Computed values

Task: estimate the HISS result for the (100) surface of ZnTa<sub>2</sub>O<sub>6</sub> (zinc tantalate) (Imm2, #44) (t<sub>film</sub> = 11.3 Å).
Answer: calculated smallest direct gap 5.976 eV
When bulk ZnTa2O6 (Pbcn) is measured, the band gap is 4.36 eV.

Task: estimate the r²SCAN result for Br substituting for S in UOS (P4/nmm) (1 in 8) (remark: doubtful: it includes the strain energy of another functional's geometry).
Answer: substitution energy 0.38 eV

Task: estimate the r²SCAN result for the (100) surface of ZrCaP (P4/nmm, #129) (t<sub>film</sub> = 10.3 Å).
Answer: work function 3.45 eV

Task: estimate the PBEsol result for the point defect Se<sub>S</sub><sup>0</sup> (site 2 of 4) in ordered PbS<sub>0.75</sub>Se<sub>0.25</sub> (P-1, #2) (32-atom supercell, referenced to the pure elements).
Answer: defect formation energy 0.09 eV

Q: What does r2SCAN-L give for P substituting for B in CrB4 (Immm) (1 in 24)?
A: The density of states within about 0.4 eV of the Fermi level is 0.159 states/eV per atom.

Task: estimate the HSE06+D3(BJ) result for Pt<sub>4</sub>HfS<sub>2</sub>Se<sub>8</sub> (P-3m1, #164).
Answer: calculated widest gap near the Fermi level 0.548 eV and calculated gap between filled and empty levels 0.548 eV

Task: estimate the r2SCAN+SOC result for the point defect Tl<sub>Ga</sub> in GaRh<sub>2</sub>CaSi (P4/nmm, #129) (1 out of 6).
Answer: density of states within about 0.4 eV of the Fermi level 0.360 states/eV per atom

Task: estimate the PBEsol result for the (100) surface of Bi<sub>2</sub>O<sub>2</sub>Se (bismuth oxyselenide) (C2/c, #15) (t<sub>film</sub> = 8.3 Å).
Answer: electron affinity 2.83 eV

Q: What does r2SCAN+SOC give for Sn<sub>2</sub>In<sub>3</sub>IrLa<sub>3</sub> (P31m, #157)?
A: The density of states within about 0.4 eV of the Fermi level is 0.364 states/eV per atom.

Q: What does LDA give for the (100) surface of Co<sub>5</sub>V (Cmmm, #65) (t<sub>film</sub> = 8.7 Å) (remark: doubtful: it includes the strain energy of another functional's geometry)?
A: The surface energy is 3.41 J/m².

Q: What does PET-OMAD-S (machine-learned potential) give for the point defect Va<sub>As</sub><sup>0</sup> (next to 3 Rh and 6 Zr) in RhZrAs (P31m, #157) (27-atom supercell, referenced to the pure elements)?
A: The defect formation energy is 3.53 eV.

Task: estimate the PBEsol result for AlB2-type tungsten diboride (P6/mmm, #191).
Answer: density of states within about 0.4 eV of the Fermi level 0.432 states/eV per atom

Task: estimate the PBEsol result for the (10-10) surface of InPtTh (P-62m, #189) (t<sub>film</sub> = 13.0 Å).
Answer: surface energy 1.56 J/m²

Task: estimate the r²SCAN result for the point defect Va<sub>Pd</sub><sup>0</sup> (next to 6 Ag, 4 Pd and 2 Sn) in SnAg<sub>5</sub>Pd<sub>6</sub> (P2/m, #10) (periodic cell with 24 atoms).
Answer: density of states within about 0.4 eV of the Fermi level 0.275 states/eV per atom

Q: What does optB88-vdW give for the point defect Sn<sub>Ga</sub> in GaCu<sub>2</sub>RuSc<sub>4</sub> (R-3m, #166) (1 out of 4) (remark: doubtful: it includes the strain energy of another functional's geometry)?
A: The substitution energy is 0.14 eV.

Task: estimate the LDA result for a 2D form of Ga<sub>4</sub>In<sub>2</sub>Te<sub>5</sub>Se (Cm, #8) (2 monolayers) (remark: doubtful).
Answer: ionization potential 5.15 eV

Q: What does r²SCAN give for N substituting for O (site 1 of 4) in Nb2TiVO8 (Imm2) (1 in 24)?
A: The density of states within about 0.4 eV of the Fermi level is 0.305 states/eV per atom, the spin polarisation near the Fermi level is 67.90 %, the net spin moment of the cell is 7.998 μB and the largest spin moment on one atom is 1.841 μB.

Q: What does HSE06 give for the (311) surface of PtK<sub>2</sub> (Fm-3m, #225) (t<sub>film</sub> = 11.3 Å)?
A: The calculated smallest direct gap is 1.475 eV.

Task: estimate the HSE06 result for Sn<sub>5</sub>InAg<sub>3</sub>Au<sub>3</sub>Pd<sub>3</sub> (R3, #146) (remark: doubtful: the cell and its end members may not have kept one structure).
Answer: energy of mixing from PdAuAgSn2 and PdAuAgIn2 in the P3m1 structure -10.22 meV/atom

Task: estimate the HSE06+D3(BJ) result for a 2D form of TiS<sub>2</sub> (titanium(IV) sulfide) (C2/m, #12) (4 monolayers) (remark: doubtful: this k-mesh is coarse for a metal).
Answer: ionization potential 6.27 eV

Task: estimate the MS-B86bl result for the point defect Ga<sub>Pt</sub> (next to 3 Cu and 9 Pt) in CuPd<sub>2</sub>Pt<sub>6</sub> (P-6m2, #187) (doped with 4.17% gallium) (remark: doubtful).
Answer: density of states within about 0.4 eV of the Fermi level 1.204 states/eV per atom

Q: What does HSE06 give for NiNdSb<sub>2</sub> (P4/nmm, #129)?
A: The density of states within about 0.2 eV of the Fermi level is 0.463 states/eV per atom, the spin polarisation near the Fermi level is -8.59 % and the largest spin moment on one atom is 3.050 μB.

Task: estimate the optPBE-vdW result for Ag<sub>3</sub>AsS<sub>4</sub> (silver thioarsenate) (I-42m, #121).
Answer: mean electron mass 0.12 electron masses

Q: What does HSE12 give for the (010) surface of In<sub>3</sub>AuSr<sub>2</sub> (Cm, #8) (t<sub>film</sub> = 7.3 Å)?
A: The calculated band gap is 0.00 eV.

Q: What does PBEsol give for the (110) surface of RhFe<sub>2</sub>Ti (F-43m, #216) (t<sub>film</sub> = 4.2 Å) (remark: doubtful)?
A: The surface energy is 2.38 J/m².

Task: estimate the r2SCAN+D3(BJ)-ATM result for the (001) surface of AgHfSc (Pnma, #62) (t<sub>film</sub> = 12.1 Å).
Answer: surface energy 2.36 J/m²

Task: estimate the r²SCAN result for the (010) surface of Sn<sub>3</sub>Pd<sub>2</sub>RhY<sub>2</sub>La (Amm2, #38) (t<sub>film</sub> = 19.4 Å).
Answer: density of states within about 0.2 eV of the Fermi level 0.455 states/eV per atom

Task: estimate the HSE06 result for the (010) surface of Mn<sub>2</sub>La<sub>3</sub>N<sub>5</sub> (Immm, #71) (t<sub>film</sub> = 3.7 Å) (remark: not the ground state; doubtful).
Answer: electron affinity 2.59 eV

Q: What does rev-vdW-DF2 give for the (010) surface of HgCd<sub>2</sub>S<sub>2</sub>Se (Imm2, #44) (t<sub>film</sub> = 4.2 Å)?
A: The ionization potential is 5.66 eV.

Task: estimate the vdW-DF2 result for the point defect Cu<sub>Pt</sub> (next to 6 S) in a sheet of Pt<sub>3</sub>SeS<sub>5</sub> (1 out of 9) (remark: doubtful).
Answer: work function 5.83 eV

Q: What does r²SCAN give for the point defect Mo<sub>Ti</sub> in Al<sub>16</sub>Co<sub>7</sub>Ti<sub>6</sub> (Fm-3m, #225) (1 out of 6) (remark: doubtful: it includes the strain energy of another functional's geometry)?
A: The substitution energy is 0.27 eV.

Task: estimate the sX-LDA result for the (001) surface of MgBaO<sub>2</sub> (Pnma, #62) (t<sub>film</sub> = 12.0 Å).
Answer: calculated band gap 3.97 eV